Simulation summary

crystal	symmetry	system	method	remark	E_vac − E_CBM [eV]	experiment
MgGeBr6	-	substitutional Sn on the Ge site in a sheet, 1 in 4	HSE06@PBE	-	5.42	-
Mo2Te3S	Cm	sheet, 2 layers	r²SCAN+rVV10	doubtful	4.70	-
PbBr2	-	substitutional Sb on the Pb site in a sheet, 6.25% Sb	PBE	-	4.41	-
ordered SnS1.5Se0.5	-	2D sheet	r2SCAN	-	5.17	-
diamond cubic Si	-	(111) slab, 15.7 Å film, hydrogen-capped	rSCAN	-	3.84	-
W3S4Se2	Cm, no. 8	2D sheet, 1 layer	PBE+D3(BJ)	doubtful	3.85	-
layered hexagonal AlN	P63/mmc	(10-10) surface, 17.2 Å film	PBEsol+D3(BJ)	-	2.71	AlN (wurtzite, P63mc): electron affinity 1.9 eV (298 K)
TlGaSeTe	R3m, no. 160	2D sheet, 1 layer	rev-vdW-DF2	doubtful	4.19	-
cotunnite-type CaH2	Pnma	(010) surface, 7.1 Å film	PBEsol	-	1.40	-
ordered ZnS0.5Te0.5	R3m, no. 160	(11-20) slab, 6.1 Å film	PBE	-	3.63	-
ordered Sb2S1.5Se0.5Te	-	substitutional Sn on the Sb site (site 3 of 4) in a sheet, 1 in 16	PBEsol	doubtful	4.98	-
TiSSe	R3m	sheet, 1 layer	r²SCAN+rVV10	-	5.73	-
SnGeSe2	P21/m	sheet, 2 layers	SCAN	-	4.04	-
CdZnO2	R3m	(11-20) surface, 6.9 Å film	PW91	-	4.88	-
β-Y2Si2O7	-	(110) slab, 10.8 Å film	HSE06@PBE	-	1.78	-
wulfenite (PbMoO4)	I41/a	(001) surface, 9.2 Å film	PBE	-	4.44	-